1. tetragonal BiSF (space group No. 87): a learned potential, on slabs that it relaxed and DFT didn't area-weighted surface energy of the Wulff shape (MLIP-relaxed slabs, no DFT relaxation) 0.29 J m-2, area fraction of the dominant facet family in the Wulff shape (MLIP-relaxed slabs, no DFT relaxation) 44 %, flatness of the Wulff construction from slabs optimized with a machine-learned interatomic potential and not with DFT 1, elongation of the Wulff construction from slabs optimized with a machine learning interatomic potential but not with DFT 1.4, sphericity Ψ of the Wulff construction from slabs optimized with a machine-learned interatomic potential and not with DFT 0.91
2. rhombohedral YEu2O4Br (space group No. 166): a learned potential, on slabs that it relaxed and DFT didn't area-weighted surface energy of the Wulff shape (MLIP-relaxed slabs, no DFT relaxation) 0.69 J m-2, area fraction of the dominant facet family in the Wulff shape (MLIP-relaxed slabs, no DFT relaxation) 52 %, flatness of the Wulff construction from slabs optimized with a machine-learned interatomic potential and not with DFT 1.41, elongation of the Wulff construction from slabs optimized with a machine learning interatomic potential but not with DFT 1, sphericity Ψ of the Wulff construction from slabs optimized with a machine-learned interatomic potential and not with DFT 0.88
3. tetragonal NbMgF6 (space group No. 83): a learned potential, on slabs that it relaxed and DFT didn't area-weighted surface energy of the Wulff shape (MLIP-relaxed slabs, no DFT relaxation) 0.25 J m-2, area fraction of the dominant facet family in the Wulff shape (MLIP-relaxed slabs, no DFT relaxation) 66 %, flatness of the Wulff construction from slabs optimized with a machine-learned interatomic potential and not with DFT 1, elongation of the Wulff construction from slabs optimized with a machine learning interatomic potential but not with DFT 1.35, sphericity Ψ of the Wulff construction from slabs optimized with a machine-learned interatomic potential and not with DFT 0.88
4. hexagonal Ni2Y2I (space group No. 187): a learned potential, on slabs that it relaxed and DFT didn't area-weighted surface energy of the Wulff shape (MLIP-relaxed slabs, no DFT relaxation) 0.82 J m-2, area fraction of the dominant facet family in the Wulff shape (MLIP-relaxed slabs, no DFT relaxation) 47 %, flatness of the Wulff construction from slabs optimized with a machine-learned interatomic potential and not with DFT 2.27, elongation of the Wulff construction from slabs optimized with a machine learning interatomic potential but not with DFT 1, sphericity Ψ of the Wulff construction from slabs optimized with a machine-learned interatomic potential and not with DFT 0.85
5. paraelectric Al2BaO4: a learned potential, on slabs that it relaxed and DFT didn't area-weighted surface energy of the Wulff shape (MLIP-relaxed slabs, no DFT relaxation) 1.51 J m-2, area fraction of the dominant facet family in the Wulff shape (MLIP-relaxed slabs, no DFT relaxation) 36 %, flatness of the Wulff construction from slabs optimized with a machine-learned interatomic potential and not with DFT 1.03, elongation of the Wulff construction from slabs optimized with a machine learning interatomic potential but not with DFT 1, sphericity Ψ of the Wulff construction from slabs optimized with a machine-learned interatomic potential and not with DFT 0.94
6. tetragonal ScBaSb (space group No. 139), face: (0 0 1): a learned potential, on slabs that it relaxed and DFT didn't area-weighted surface energy of the Wulff shape (MLIP-relaxed slabs, no DFT relaxation) 0.54 J m-2, area fraction of the dominant facet family in the Wulff shape (MLIP-relaxed slabs, no DFT relaxation) 52 %, flatness of the Wulff construction from slabs optimized with a machine-learned interatomic potential and not with DFT 2.42, elongation of the Wulff construction from slabs optimized with a machine learning interatomic potential but not with DFT 1, sphericity Ψ of the Wulff construction from slabs optimized with a machine-learned interatomic potential and not with DFT 0.80, area fraction of {001} facets in the Wulff shape (MLIP-relaxed slabs, no DFT relaxation) 52 %
7. hexagonal Ni2Lu2I (space group No. 194): a learned potential, on slabs that it relaxed and DFT didn't area-weighted surface energy of the Wulff shape (MLIP-relaxed slabs, no DFT relaxation) 0.76 J m-2, area fraction of the dominant facet family in the Wulff shape (MLIP-relaxed slabs, no DFT relaxation) 53 %, flatness of the Wulff construction from slabs optimized with a machine-learned interatomic potential and not with DFT 2.52, elongation of the Wulff construction from slabs optimized with a machine learning interatomic potential but not with DFT 1, sphericity Ψ of the Wulff construction from slabs optimized with a machine-learned interatomic potential and not with DFT 0.81
8. hexagonal Gd2O2S: a learned potential, on slabs that it relaxed and DFT didn't area-weighted surface energy of the Wulff shape (MLIP-relaxed slabs, no DFT relaxation) 0.95 J m-2, area fraction of the dominant facet family in the Wulff shape (MLIP-relaxed slabs, no DFT relaxation) 89 %, flatness of the Wulff construction from slabs optimized with a machine-learned interatomic potential and not with DFT 1, elongation of the Wulff construction from slabs optimized with a machine learning interatomic potential but not with DFT 1.12, sphericity Ψ of the Wulff construction from slabs optimized with a machine-learned interatomic potential and not with DFT 0.84